Relaxed structures from a DFT study of the Si vacancy at the Si core of the 90° Shockley partial in SiC (F-43m)

They can include metastable forms and reference structures, such as a clean host or a free molecule. Learned potentials proposed many of the starting structures, and made any amorphous part.

The defect in the dipole's cell (C288Si287, charge -2), relaxed in r2SCAN:
575
Lattice="15.0888 -15.1411 0.0158 16.9147 15.1411 -0.0209 0 0 12.3218" pbc="T T T"
C 15.727 -12.927 0.016
Si 17.483 -12.287 0.021
C 12.058 -10.419 0.014
C 17.403 -10.397 0.013
Si 13.842 -9.78 0.013
Si 19.16 -9.743 0.008
C 8.443 -7.885 0.021
C 13.825 -7.886 0.008
Si 15.61 -7.255 0.007
Si 10.244 -7.243 0.008
C 15.644 -5.365 0.003
C 20.927 -5.374 0.004
Si 22.701 -4.784 0.021
Si 6.639 -4.659 0.019
C 22.753 -2.896 0.022
C 27.853 -2.916 0.008
C 6.6 -2.751 0.017
Si 2.909 -2.188 0.021
C 2.661 -0.304 0.045
C 14.235 -0.318 -0.003
Si 0.849 0.323 0.012
Si 10.572 0.416 0.011
C 27.272 2.156 0.008
C 5.903 2.281 -0.002
Si 12.721 2.844 -0.006
Si 29.052 2.827 -0.002
Si 7.627 2.931 0.001
C 12.825 4.729 -0.002
C 18.141 4.734 -0.001
C 23.545 4.681 0.03
Si 25.351 5.332 0.008
Si 9.34 5.382 -0.007
Si 14.595 5.355 -0.001
Si 19.941 5.359 0.005
C 9.342 7.248 -0.005
C 14.626 7.243 0.004
C 19.97 7.26 0.004
Si 11.103 7.849 0.019
Si 16.394 7.882 0
Si 21.765 7.902 0.01
C 11.085 9.717 0.046
C 16.37 9.773 -0.003
C 21.756 9.811 0.001
Si 12.831 10.354 0.006
Si 18.14 10.413 -0.004
C 18.053 12.303 -0.01
Si 14.481 12.907 -0.015
Si 6.323 0.428 0.096
Si 23.539 2.757 0.066
Si 24.525 -2.323 0.17
C 25.058 -0.498 0.608
C 26.595 -0.493 1.317
C 13.063 -12.938 1.55
C 20.039 -10.36 1.537
C 16.494 -7.885 1.546
C 21.777 -7.874 1.539
Si 12.93 -7.254 1.549
Si 18.265 -7.251 1.545
Si 23.548 -7.293 1.548
C 12.965 -5.356 1.546
C 18.292 -5.367 1.541
Si 20.066 -4.751 1.543
Si 9.372 -4.664 1.523
Si 14.767 -4.73 1.543
C 20.146 -2.865 1.536
C 9.419 -2.767 1.47
C 14.868 -2.84 1.54
Si 11.274 -2.157 1.52
Si 16.68 -2.207 1.533
C 22.166 -0.379 1.487
C 11.521 -0.28 1.495
C 16.908 -0.32 1.515
Si 13.35 0.329 1.513
Si 18.736 0.311 1.493
Si 30.192 0.311 1.514
C 3.284 2.232 1.54
C 13.585 2.211 1.526
C 18.941 2.199 1.523
C 8.395 2.391 1.519
Si 15.374 2.839 1.529
Si 20.78 2.805 1.531
Si 5.015 2.907 1.531
Si 10.094 2.892 1.543
C 15.473 4.729 1.537
C 20.838 4.709 1.542
C 26.244 4.662 1.542
C 10.216 4.783 1.534
Si 6.712 5.4 1.514
Si 11.963 5.367 1.542
Si 17.255 5.364 1.537
C 17.287 7.258 1.54
Si 13.743 7.868 1.546
Si 19.071 7.895 1.542
C 13.719 9.75 1.548
C 19.052 9.792 1.538
Si 15.469 10.395 1.537
Si 20.841 10.444 1.541
C 15.383 12.282 1.526
Si 17.127 12.932 1.527
C 16.908 14.822 1.522
Si 14.829 -12.298 1.555
C 14.744 -10.408 1.552
Si 11.135 -9.807 1.555
Si 16.515 -9.773 1.551
C 11.132 -7.895 1.55
Si 7.546 -7.227 1.564
C 23.544 -5.44 1.557
C 7.556 -5.302 1.556
Si 25.294 -4.838 1.624
C 3.859 -2.8 1.561
Si 21.921 -2.271 1.551
Si 26.97 -2.33 1.555
Si 5.668 -2.123 1.581
C 5.445 -0.239 1.62
Si 3.558 0.351 1.564
Si 26.271 2.726 1.554
Si 22.648 5.33 1.568
C 11.989 7.241 1.554
C 22.666 7.251 1.552
C 25.267 -2.993 1.715
C 24.38 2.107 1.657
Si 23.916 0.233 1.868
Si 8.615 -2.085 3.049
C 19.532 -0.333 3.049
C 29.29 -0.337 3.014
Si 21.329 0.269 3.015
Si 27.411 0.264 2.965
Si 7.589 2.95 3.009
C 15.728 -12.928 3.093
Si 17.485 -12.29 3.098
C 12.055 -10.428 3.092
C 17.402 -10.402 3.091
Si 13.84 -9.785 3.09
Si 19.16 -9.761 3.085
C 8.442 -7.891 3.1
C 13.826 -7.891 3.087
C 19.133 -7.884 3.084
Si 15.61 -7.257 3.085
Si 20.898 -7.271 3.081
Si 10.239 -7.236 3.09
C 15.645 -5.367 3.081
C 20.903 -5.409 3.083
C 10.258 -5.321 3.081
Si 22.67 -4.844 3.09
Si 12.072 -4.699 3.083
Si 17.429 -4.734 3.08
Si 6.658 -4.635 3.104
C 22.676 -3.016 3.087
C 27.856 -2.902 3.102
C 12.146 -2.801 3.079
C 17.529 -2.847 3.073
C 6.649 -2.692 3.11
Si 2.893 -2.193 3.092
Si 13.99 -2.193 3.075
Si 19.317 -2.222 3.072
C 9.111 -0.381 3.133
C 2.661 -0.303 3.083
C 14.214 -0.308 3.062
Si 0.855 0.323 3.071
Si 10.726 0.346 3.071
Si 16.045 0.321 3.058
C 10.986 2.237 3.065
C 16.252 2.209 3.063
C 21.647 2.157 3.094
C 27.248 2.161 3.066
C 5.818 2.362 3.095
Si 12.741 2.846 3.072
Si 18.059 2.837 3.065
Si 29.041 2.816 3.063
C 12.835 4.734 3.08
C 18.144 4.732 3.074
C 23.541 4.679 3.13
C 7.563 4.829 3.074
Si 25.351 5.326 3.089
Si 9.332 5.391 3.066
Si 14.6 5.358 3.079
Si 19.944 5.357 3.081
C 14.627 7.244 3.084
C 9.338 7.257 3.08
C 19.972 7.261 3.081
Si 11.105 7.844 3.098
Si 16.393 7.882 3.08
Si 21.77 7.906 3.088
C 11.094 9.702 3.128
C 16.367 9.771 3.077
C 21.765 9.822 3.082
Si 12.831 10.357 3.093
Si 18.134 10.41 3.076
C 18.042 12.299 3.067
Si 14.476 12.916 3.058
Si 6.081 0.521 3.238
Si 23.527 2.757 3.185
Si 24.357 -2.347 3.267
C 23.842 -0.511 3.732
Si 8.136 0.498 4.306
C 22.297 -0.499 4.401
C 26.74 -0.38 4.55
C 13.047 -12.942 4.625
Si 14.821 -12.304 4.631
C 14.739 -10.413 4.631
C 20.026 -10.355 4.642
Si 11.154 -9.787 4.633
Si 16.511 -9.777 4.63
C 11.144 -7.885 4.626
C 16.49 -7.888 4.626
C 21.772 -7.862 4.629
Si 18.261 -7.253 4.623
Si 23.545 -7.282 4.635
Si 7.542 -7.237 4.641
Si 12.936 -7.25 4.624
C 12.971 -5.355 4.616
C 18.286 -5.372 4.621
C 23.545 -5.422 4.643
C 7.547 -5.321 4.64
Si 20.059 -4.762 4.621
Si 9.364 -4.682 4.641
Si 14.77 -4.727 4.617
C 20.132 -2.887 4.617
C 3.813 -2.835 4.633
C 9.392 -2.792 4.647
C 14.874 -2.838 4.608
Si 21.903 -2.326 4.609
Si 26.966 -2.273 4.632
Si 16.681 -2.203 4.61
Si 5.588 -2.147 4.633
Si 11.263 -2.135 4.633
C 16.906 -0.316 4.597
Si 13.403 0.337 4.63
Si 18.715 0.316 4.59
Si 30.171 0.307 4.573
C 3.256 2.229 4.635
C 13.623 2.222 4.609
C 18.93 2.205 4.609
C 8.43 2.33 4.576
Si 15.399 2.844 4.608
Si 20.76 2.818 4.617
Si 26.342 2.805 4.64
Si 4.985 2.911 4.631
Si 10.177 2.903 4.594
C 15.485 4.735 4.617
C 20.83 4.717 4.626
C 26.28 4.706 4.625
C 10.209 4.777 4.608
Si 6.696 5.414 4.602
Si 11.972 5.369 4.621
Si 17.263 5.364 4.617
C 11.986 7.24 4.636
C 17.287 7.255 4.62
C 22.66 7.251 4.633
Si 13.745 7.866 4.625
Si 19.068 7.886 4.621
C 13.721 9.744 4.627
C 19.04 9.778 4.617
Si 15.468 10.397 4.616
Si 20.821 10.422 4.618
C 15.38 12.287 4.604
Si 17.126 12.932 4.605
C 16.909 14.825 4.587
Si 25.303 -4.826 4.682
C 25.282 -2.971 4.739
C 5.178 -0.287 4.691
C 11.59 -0.255 4.659
Si 3.445 0.334 4.654
C 24.556 2.141 4.743
Si 22.64 5.339 4.65
Si 24.99 0.259 4.954
C 7.792 -0.295 6.017
Si 21.499 0.262 6.045
C 12.191 -2.826 6.142
Si 14.021 -2.195 6.15
Si 19.327 -2.217 6.147
Si 8.321 -2.144 6.101
C 14.292 -0.314 6.145
C 19.615 -0.333 6.095
C 29.375 -0.339 6.132
Si 16.074 0.322 6.141
Si 27.577 0.262 6.084
C 21.678 2.159 6.135
C 11.068 2.356 6.147
Si 7.586 2.939 6.105
C 7.57 4.802 6.136
Si 9.337 5.389 6.143
Si 14.482 12.907 6.147
C 15.713 -12.928 6.178
Si 17.466 -12.287 6.181
C 12.059 -10.422 6.175
C 17.395 -10.397 6.174
Si 13.843 -9.782 6.173
Si 19.149 -9.74 6.169
C 8.444 -7.891 6.181
C 13.826 -7.888 6.167
C 19.135 -7.862 6.167
Si 10.247 -7.252 6.17
Si 15.61 -7.255 6.166
Si 20.904 -7.244 6.164
C 10.281 -5.354 6.16
C 15.644 -5.363 6.16
C 20.925 -5.369 6.167
Si 22.7 -4.783 6.181
Si 6.606 -4.698 6.176
Si 12.088 -4.715 6.156
Si 17.429 -4.731 6.16
C 22.753 -2.894 6.183
C 27.853 -2.915 6.169
C 6.524 -2.814 6.177
C 17.531 -2.84 6.153
Si 2.888 -2.195 6.179
C 2.628 -0.308 6.204
Si 0.83 0.321 6.173
Si 6.051 0.356 6.199
C 16.266 2.212 6.151
C 27.273 2.155 6.169
C 5.87 2.258 6.159
Si 18.063 2.842 6.15
Si 23.538 2.756 6.226
Si 29.053 2.825 6.159
Si 12.813 2.898 6.15
C 18.145 4.734 6.159
C 23.544 4.679 6.191
C 12.863 4.768 6.161
Si 25.351 5.328 6.169
Si 14.621 5.377 6.159
Si 19.942 5.355 6.165
C 9.337 7.249 6.157
C 14.636 7.257 6.165
C 19.964 7.251 6.165
Si 11.102 7.852 6.178
Si 16.399 7.888 6.16
Si 21.755 7.887 6.17
C 11.084 9.719 6.207
C 16.368 9.776 6.158
C 21.732 9.784 6.162
Si 12.831 10.355 6.166
Si 18.134 10.41 6.157
C 18.04 12.298 6.152
Si 24.525 -2.322 6.331
Si 10.908 0.503 6.251
C 25.059 -0.498 6.769
Si 8.815 0.51 7.301
C 26.596 -0.493 7.479
C 9.419 -2.75 7.612
C 22.163 -0.378 7.647
C 8.445 2.326 7.628
C 13.061 -12.939 7.714
Si 14.826 -12.299 7.72
C 14.743 -10.409 7.715
C 20.028 -10.361 7.697
Si 11.136 -9.811 7.717
Si 16.512 -9.773 7.714
C 11.135 -7.902 7.712
C 16.492 -7.884 7.708
C 21.771 -7.869 7.699
Si 12.933 -7.258 7.708
Si 23.544 -7.29 7.709
Si 7.548 -7.232 7.723
Si 18.262 -7.247 7.707
C 12.97 -5.359 7.702
C 18.29 -5.363 7.702
C 23.542 -5.439 7.718
C 7.556 -5.305 7.712
Si 9.377 -4.669 7.67
Si 14.77 -4.729 7.702
Si 20.063 -4.746 7.705
C 20.144 -2.86 7.697
C 3.834 -2.815 7.725
C 14.877 -2.837 7.697
Si 21.92 -2.269 7.712
Si 26.97 -2.329 7.717
Si 11.336 -2.155 7.668
Si 16.687 -2.202 7.693
Si 5.623 -2.142 7.739
C 11.754 -0.302 7.711
C 16.923 -0.315 7.681
Si 3.499 0.342 7.742
Si 13.488 0.325 7.697
Si 18.743 0.313 7.656
Si 30.193 0.31 7.681
C 3.263 2.228 7.703
C 13.639 2.22 7.693
C 18.946 2.201 7.687
Si 26.271 2.725 7.716
Si 15.409 2.848 7.695
Si 20.782 2.806 7.694
Si 4.987 2.905 7.686
Si 10.193 2.948 7.675
C 15.489 4.737 7.699
C 20.839 4.71 7.704
C 26.244 4.661 7.703
C 10.215 4.802 7.694
Si 22.649 5.329 7.73
Si 6.694 5.411 7.669
Si 11.981 5.38 7.699
Si 17.266 5.368 7.7
C 11.988 7.247 7.715
C 22.667 7.25 7.713
C 17.289 7.26 7.702
Si 13.746 7.873 7.706
Si 19.071 7.892 7.703
C 13.719 9.752 7.71
C 19.046 9.787 7.7
Si 15.469 10.396 7.699
Si 20.829 10.433 7.701
C 15.382 12.283 7.69
Si 17.126 12.932 7.693
C 16.912 14.823 7.696
Si 25.293 -4.837 7.786
C 5.329 -0.258 7.796
C 24.379 2.107 7.819
C 25.267 -2.992 7.876
Si 23.915 0.233 8.029
C 9.12 -0.282 8.985
Si 27.411 0.264 9.128
Si 19.156 -9.759 9.25
C 13.826 -7.891 9.249
C 19.131 -7.883 9.245
Si 15.609 -7.256 9.247
Si 20.895 -7.266 9.241
Si 10.242 -7.239 9.246
C 15.645 -5.366 9.243
C 20.901 -5.406 9.243
C 10.267 -5.322 9.229
Si 12.085 -4.71 9.24
Si 17.428 -4.732 9.242
C 22.675 -3.015 9.248
C 12.175 -2.816 9.236
C 17.529 -2.844 9.237
Si 14.017 -2.194 9.239
Si 19.317 -2.22 9.236
Si 8.626 -2.102 9.183
C 19.534 -0.331 9.216
C 29.29 -0.337 9.179
Si 10.864 0.339 9.206
Si 16.077 0.322 9.242
Si 21.33 0.271 9.179
C 11.004 2.238 9.206
C 16.264 2.211 9.238
C 27.247 2.161 9.229
C 5.822 2.356 9.234
Si 18.066 2.841 9.234
Si 29.041 2.815 9.227
Si 12.769 2.851 9.226
Si 7.573 2.961 9.174
C 12.839 4.736 9.238
C 18.149 4.736 9.239
C 7.573 4.819 9.198
Si 9.336 5.402 9.23
Si 14.607 5.361 9.238
Si 19.948 5.36 9.244
C 14.628 7.246 9.244
C 9.337 7.26 9.24
C 19.976 7.266 9.243
Si 16.396 7.884 9.242
Si 21.774 7.91 9.249
C 16.368 9.773 9.24
C 21.772 9.831 9.24
Si 18.136 10.411 9.239
C 18.046 12.301 9.234
Si 14.476 12.916 9.221
C 15.729 -12.928 9.261
Si 17.484 -12.29 9.267
C 12.055 -10.429 9.255
C 17.4 -10.402 9.255
Si 13.84 -9.785 9.253
C 8.444 -7.889 9.261
Si 22.668 -4.842 9.251
Si 6.667 -4.63 9.258
C 27.855 -2.901 9.265
C 6.667 -2.67 9.257
Si 2.897 -2.192 9.265
C 2.673 -0.301 9.287
C 14.272 -0.31 9.264
Si 0.859 0.323 9.254
C 21.648 2.158 9.257
Si 23.527 2.758 9.348
C 23.542 4.681 9.292
Si 25.352 5.327 9.251
Si 11.105 7.846 9.261
C 11.094 9.702 9.29
Si 12.831 10.358 9.256
Si 24.357 -2.346 9.428
Si 6.06 0.507 9.378
C 23.841 -0.511 9.893
Si 8.181 0.518 10.343
C 22.298 -0.499 10.563
C 26.738 -0.38 10.711
Si 30.171 0.308 10.739
C 8.414 2.344 10.688
Si 10.154 2.903 10.74
C 13.049 -12.941 10.789
Si 14.823 -12.303 10.797
C 14.74 -10.412 10.795
C 20.036 -10.357 10.796
Si 11.153 -9.785 10.794
Si 16.512 -9.776 10.794
C 11.143 -7.881 10.788
C 16.49 -7.887 10.789
C 21.775 -7.866 10.778
Si 12.937 -7.25 10.788
Si 18.261 -7.254 10.786
Si 23.547 -7.282 10.799
Si 7.548 -7.227 10.802
C 12.972 -5.356 10.781
C 18.286 -5.373 10.783
C 23.546 -5.422 10.804
C 7.562 -5.3 10.797
Si 20.059 -4.763 10.783
Si 25.303 -4.826 10.844
Si 9.382 -4.671 10.781
Si 14.771 -4.73 10.782
C 20.132 -2.888 10.779
C 3.849 -2.813 10.796
C 9.441 -2.768 10.764
C 14.877 -2.841 10.78
Si 21.903 -2.326 10.771
Si 26.965 -2.272 10.794
Si 11.298 -2.171 10.786
Si 16.684 -2.205 10.779
Si 5.639 -2.118 10.813
C 11.523 -0.285 10.819
C 16.913 -0.318 10.781
Si 3.516 0.342 10.849
Si 13.377 0.33 10.799
Si 18.719 0.316 10.763
C 3.28 2.231 10.797
C 13.592 2.212 10.779
C 18.931 2.206 10.777
Si 15.384 2.84 10.777
Si 20.761 2.821 10.782
Si 26.341 2.806 10.801
Si 5.01 2.911 10.799
C 15.476 4.73 10.779
C 20.832 4.721 10.789
C 26.28 4.708 10.786
C 10.207 4.773 10.761
Si 22.643 5.344 10.812
Si 6.705 5.409 10.759
Si 11.967 5.363 10.781
Si 17.259 5.363 10.779
C 11.985 7.235 10.796
C 17.288 7.257 10.781
C 22.666 7.261 10.794
Si 13.743 7.863 10.786
Si 19.072 7.892 10.783
C 13.721 9.742 10.789
C 19.052 9.788 10.778
Si 15.469 10.396 10.779
Si 20.838 10.438 10.781
C 15.382 12.287 10.767
Si 17.128 12.933 10.771
C 16.909 14.824 10.758
C 25.281 -2.971 10.901
C 5.308 -0.256 10.92
C 24.556 2.141 10.904
Si 24.989 0.259 11.115
C 8.311 -0.236 12.032
Si 21.501 0.261 12.208
Si 27.575 0.262 12.245
C 19.139 -7.865 12.326
Si 20.91 -7.252 12.324
C 10.274 -5.34 12.317
Si 12.086 -4.714 12.323
Si 17.429 -4.734 12.323
C 12.181 -2.826 12.318
C 17.532 -2.844 12.318
Si 14.007 -2.203 12.319
Si 19.328 -2.219 12.311
Si 8.439 -2.088 12.265
C 19.619 -0.336 12.261
C 29.37 -0.34 12.292
Si 16.045 0.318 12.31
C 16.246 2.207 12.315
C 21.68 2.159 12.298
C 10.935 2.26 12.302
Si 18.053 2.841 12.314
C 7.578 4.812 12.277
